DFT results

Compound; Symmetry; Case; Theory; Binding energy (BE) of one additional N atom [eV]; Lattice volume expansion due to a single nitrogen interstitial [Å^3]; Change in total magnetization of the cell upon insertion of one N atom [μB]
MoNi2Rh; Pmm2, No. 25; N_i; r2SCAN; -0.25; 7.8; 0.00